Computed values

Compound & Symmetry & Case & Method & Remark & Result \\
\hline
Fe7Ni & Pmmm, No. 47 & -2% biaxial strain in the (100) plane & EAM (force field) & - & energy relative to the unstrained cell 4.712 meV/atom; mean in-plane stress, positive in tension -3.312 GPa \\
ilmenite-type magnesium metasilicate & - & -3% uniaxial strain along [1-100] & rigid-ion Morse (force field) & - & energy relative to the unstrained cell 6.430 meV/atom; uniaxial stress, positive in tension -7.874 GPa \\
C14H12N2O4 & P-1 & +1.6% biaxial strain in the (001) plane & r2SCAN+rVV10 & - & energy relative to the unstrained cell 0.208 meV/atom; mean in-plane stress, positive in tension 0.233 GPa \\
BaSr2Hg4 & Immm, No. 71 & -4.5% biaxial strain in the (001) plane, other dimensions held & PET-OMat-S (machine-learned potential) & - & energy relative to the unstrained cell 27.56 meV/atom; mean in-plane stress, positive in tension -3.196 GPa \\
zinc(II) selenide & P4_2/mnm, No. 136 & -0.75% biaxial strain in the (100) plane & Stillinger-Weber (force field) & - & energy relative to the unstrained cell 0.880 meV/atom; mean in-plane stress, positive in tension -0.726 GPa \\
Y2In4O9 & Cm, No. 8 & +1% biaxial strain in the (001) plane & DFT (PBEsol) & - & energy relative to the unstrained cell 1.987 meV/atom; mean in-plane stress, positive in tension 2.726 GPa \\
BaMg2Si2O7 & C2/c, No. 15 & -1% uniaxial strain along [100] & DFT (PBEsol) & - & energy relative to the unstrained cell 0.305 meV/atom; uniaxial stress, positive in tension -0.741 GPa \\
CrRu2Rh6 & C2/m, No. 12 & +2.4% biaxial strain in the (001) plane, other dimensions held & r2SCAN meta-GGA & doubtful & energy relative to the unstrained cell 30.73 meV/atom \\
MgCd3O4 & Pmmm, No. 47 & -1.5% biaxial strain in the (001) plane & PET-OMat-S (machine-learned potential) & - & energy relative to the unstrained cell 3.692 meV/atom; mean in-plane stress, positive in tension -3.143 GPa \\
HfZrV6Ge4 & Amm2, No. 38 & +2.4% biaxial strain in the (001) plane, other dimensions held & r2SCAN meta-GGA & - & energy relative to the unstrained cell 19.42 meV/atom; mean in-plane stress, positive in tension 7.943 GPa \\
Sn2Te3 & P1, No. 1 & +0.5% biaxial strain in the (001) plane & DFT (PBEsol) & - & energy relative to the unstrained cell 0.243 meV/atom; mean in-plane stress, positive in tension 0.271 GPa \\
B2 CoFe & - & +0.8% uniaxial strain along [001] & PET-OMat-S (machine-learned potential) & - & energy relative to the unstrained cell 0.201 meV/atom; uniaxial stress, positive in tension 0.791 GPa \\
chalcopyrite copper aluminium diselenide & - & -1.5% biaxial strain in the (100) plane & MACE-MPA-0 (machine-learned potential) & - & energy relative to the unstrained cell 2.392 meV/atom; mean in-plane stress, positive in tension -1.153 GPa \\
NiTi & P-3, No. 147 & -1% uniaxial strain along [0001] & EAM (force field) & doubtful & energy relative to the unstrained cell 1.027 meV/atom; uniaxial stress, positive in tension -2.357 GPa \\
Al2B6N5P3 & P3m1, No. 156 & +1% uniaxial strain along [1-100] & GFN1-xTB (tight binding) & - & energy relative to the unstrained cell 0.760 meV/atom; uniaxial stress, positive in tension 2.618 GPa \\
Sc2Ga4AlInO12 & C2, No. 5 & +2% uniaxial strain along [100] & DFT (PBEsol) & - & energy relative to the unstrained cell 2.011 meV/atom; uniaxial stress, positive in tension 3.164 GPa \\
In3GaTeS3 & Pm, No. 6 & +1% biaxial strain in the (001) plane & DFT (PBEsol) & - & energy relative to the unstrained cell 0.830 meV/atom; mean in-plane stress, positive in tension 0.603 GPa \\
Ni3Si & Pm-3m & +2.4% shear strain between [110] and [001] & GFN1-xTB (tight binding) & - & energy relative to the unstrained cell 0.457 meV/atom; shear stress 0.444 GPa \\
BaSrZr2As4O16 & C2/m, No. 12 & +1.2% shear strain between [010] and [001] & PET-OMat-S (machine-learned potential) & - & energy relative to the unstrained cell 0.238 meV/atom; shear stress 0.368 GPa \\
lead metastannate & R-3, No. 148 & +1.5% uniaxial strain along [1-100] & DFT (PBEsol) & - & energy relative to the unstrained cell 1.323 meV/atom; uniaxial stress, positive in tension 1.604 GPa \\
Y4SnSbS2 & P2/m, No. 10 & -2.4% biaxial strain in the (010) plane, other dimensions held & MACE-MPA-0 (machine-learned potential) & - & energy relative to the unstrained cell 14.43 meV/atom; mean in-plane stress, positive in tension -3.981 GPa \\
BaOsGeO6 & P312 & +1.2% shear strain between [1-100] and [11-20] & DFT (PBEsol) & - & energy relative to the unstrained cell 0.314 meV/atom; shear stress 0.591 GPa \\
KH2PO3S & Cm, No. 8 & +1% biaxial strain in the (001) plane & vdW-DF & - & energy relative to the unstrained cell 0.537 meV/atom; mean in-plane stress, positive in tension 0.569 GPa \\
MgV2O2F8 & C2/m & +2% biaxial strain in the (001) plane, other dimensions held & PET-OMAD-S+D3(BJ) (machine-learned potential) & - & energy relative to the unstrained cell 2.775 meV/atom; mean in-plane stress, positive in tension 1.546 GPa \\
Te2Se & R3m, No. 160 & +2.4% biaxial strain in the (0001) plane & rev-vdW-DF2 & - & energy relative to the unstrained cell 6.927 meV/atom; mean in-plane stress, positive in tension 1.484 GPa \\
Zr5SSe9 & P3m1, No. 156 & -3% biaxial strain in the (0001) plane & PET-OMat-S+D3(BJ) (machine-learned potential) & - & energy relative to the unstrained cell 17.99 meV/atom; mean in-plane stress, positive in tension -4.147 GPa \\
zinc indium selenide & R3m, No. 160 & +1% biaxial strain in the (0001) plane & SevenNet-0+D3(BJ) (machine-learned potential) & - & energy relative to the unstrained cell 1.232 meV/atom; mean in-plane stress, positive in tension 0.737 GPa \\
PtPdGeSi & Pm, No. 6 & -2% uniaxial strain along [001] & SevenNet-l3i5 (machine-learned potential) & - & energy relative to the unstrained cell 1.331 meV/atom; uniaxial stress, positive in tension -1.308 GPa \\
antiperovskite Ca3SnO & Pm-3m & +1.5% biaxial strain in the (110) plane, other dimensions held & SevenNet-l3i5 (machine-learned potential) & - & energy relative to the unstrained cell 4.229 meV/atom; mean in-plane stress, positive in tension 1.917 GPa \\
thoreaulite (Ta2SnO6) & - & +2% uniaxial strain along [010] & PET-OMAD-S+D3(BJ) (machine-learned potential) & - & energy relative to the unstrained cell 2.275 meV/atom; uniaxial stress, positive in tension 2.939 GPa \\
Al7PSb6 & I-4m2, No. 119 & +1% uniaxial strain along [100] & N12 & - & energy relative to the unstrained cell 0.725 meV/atom; uniaxial stress, positive in tension 0.871 GPa \\
Ge2Bi2Te5 & Cm & -0.8% biaxial strain in the (100) plane & MACE-MPA-0 (machine-learned potential) & - & energy relative to the unstrained cell 0.954 meV/atom; mean in-plane stress, positive in tension -0.570 GPa \\